When a two-dimensional crystal of CdI2-type hafnium disulphide (3 layers) is calculated with PBEsol, the computed band gap is 1.0 eV. Experimentally, HfS2 (P-3m1) has a band gap of 1.96 eV (n-type).

When Cd₂Zn₃S₃Se₂ in R3m is calculated with Stillinger-Weber (force field) (remark: without LO-TO splitting), the highest zone-center phonon frequency is 445 cm⁻¹.

We ran r2SCAN on the CuAl₃ (0 1 0) surface in R3̄m (4.2 Å film) and found that its work function is 4.6 eV.

When the (001) surface of Fe in Fm-3m (3.4 Å film) is calculated with vdW-DF-cx, the net magnetic moment is 2.7 μB per atom.

When Mo2ReS3Se3 in Cm is calculated with rev-vdW-DF2, the density of states within about 0.2 eV of the Fermi level is 0.595 states/eV per atom.

When the Ta₂VC₃ (0 1 0) surface in Immm (10.9 Å film) is calculated with optB88-vdW, the work function is 4.1 eV.

We ran PBE+D3(BJ) on a two-dimensional crystal of ordered InSe₀.₅S₀.₅ in P3̄m1 (2 layers) and found that its electron affinity is 4.5 eV.

When the (100) surface of PdNi4 in C2/m (10.8 Å film) is calculated with PBEsol, the net magnetic moment is 0.6 μB per atom.